trigonal MgO2H2 (0001)/cubic CdTe (110) junction | r2SCAN+rVV10 with HSE06 band edges | valence offset (film less substrate): -0.204 eV | conduction offset (film less substrate): 5.05 eV
cubic KBr (100)/cubic YNiBi (110) junction, lattice match 3 | r2SCAN+rVV10 with HSE06 band edges | valence offset (film less substrate): -4.92 eV | conduction offset (film less substrate): 0.379 eV
P-3m1 SrMg2Sb2(10-11) on P-3m1 BaMg2Sb2(10-11) | r2SCAN+rVV10 with HSE06 band edges | valence offset (film less substrate): 0.0642 eV | conduction offset (film less substrate): 0.193 eV
tetragonal BiOCl (001)/cubic Ge (100) junction | r2SCAN+rVV10 with HSE06 band edges | valence offset (film less substrate): -3.66 eV | conduction offset (film less substrate): -0.973 eV
rhombohedral Al2O3 (11-23)/cubic MnS (100) junction, lattice match 2 | r2SCAN+rVV10 with HSE06 band edges | valence offset (film less substrate): -3.27 eV | conduction offset (film less substrate): 2.10 eV
P4/mbm KAlF4(001) on Cmcm NaAlF4(010) | r2SCAN+rVV10 with HSE06 band edges | valence offset (film less substrate): 0.268 eV | conduction offset (film less substrate): 0.674 eV
rhombohedral MoS2 (0001)/orthorhombic LaGaO3 (110) junction | r2SCAN+rVV10 with HSE06 band edges | valence offset (film less substrate): 1.41 eV | conduction offset (film less substrate): -2.69 eV
cubic SrS (100)/trigonal BaMg2P2 (10-11) junction | r2SCAN+rVV10 with HSE06 band edges | valence offset (film less substrate): -1.42 eV | conduction offset (film less substrate): 0.243 eV
Pm-3m SrZrO3(100) on Fm-3m LiF(100) | r2SCAN+rVV10 with HSE06 band edges | valence offset (film less substrate): 3.74 eV | conduction offset (film less substrate): -3.26 eV
cubic LiBr (100)/sulvanite-type Cu3VSe4 (100) junction | r2SCAN+rVV10 with HSE06 band edges | valence offset (film less substrate): -1.88 eV | conduction offset (film less substrate): 2.56 eV
rhombohedral Ga2O3 (0001)/antifluorite Na2Te (111) junction | r2SCAN+rVV10 with HSE06 band edges | valence offset (film less substrate): -1.25 eV | conduction offset (film less substrate): 0.660 eV
orthorhombic SrZrO3 (010)/orthorhombic CaZrO3 (010) junction | r2SCAN+rVV10 with HSE06 band edges | valence offset (film less substrate): 0.133 eV | conduction offset (film less substrate): -0.197 eV
cubic Na2S (110)/antifluorite Na2Te (110) junction, lattice match 3 | r2SCAN+rVV10 with HSE06 band edges | valence offset (film less substrate): -0.453 eV | conduction offset (film less substrate): 0.413 eV
trigonal MgBr2 (0001)/monoclinic Cu2SiSe3 (010) junction | r2SCAN+rVV10 with HSE06 band edges | valence offset (film less substrate): -2.32 eV | conduction offset (film less substrate): 1.73 eV
α-Cr2O3 (01-12)/wurtzite-derived Zn2PN3 (100) junction | r2SCAN+rVV10 with HSE06 band edges | valence offset (film less substrate): -0.304 eV | conduction offset (film less substrate): 0.0283 eV
trigonal MgCl2 (0001)/P-AuBr (001) junction | r2SCAN+rVV10 with HSE06 band edges | valence offset (film less substrate): -3.12 eV | conduction offset (film less substrate): 1.37 eV